low quartz (silicon dioxide), Mg at the Si position adjacent to Sn at the Si position (Mg_Si–Sn_Si), N↑ − N↓ equivalent to 0 μB at q = 0 and 1 μB at q = -1 by DD-r2SCAN (remark: it has rearranged away from the named sites; a lower electronic state was found; one vibration describes it poorly; such values missed their lab check) -> Huang–Rhys factor in charge state 0, starting from the geometry of charge state -1 110, effective phonon frequency ħΩ for charge state 0 in the 0/-1 configuration coordinate diagram 43 meV, Huang–Rhys factor in charge state -1, starting from the geometry of charge state 0 230, effective phonon frequency ħΩ for charge state -1 in the 0/-1 configuration coordinate diagram 19 meV
monoclinic hafnium dioxide, N interstitial defect (Nᵢ), total magnetic moment 0 μB for q = +1 and 1 μB for q = 0, metastable configuration at q = +1 by HISS (remark: a lower electronic state was found; one vibration describes it poorly; such values missed their lab check) -> Huang–Rhys factor in charge state +1, starting from the geometry of charge state 0 49, effective phonon frequency ħΩ for charge state +1 in the +1/0 configuration coordinate diagram 46 meV, effective phonon frequency ħΩ for charge state 0 in the +1/0 configuration coordinate diagram 33 meV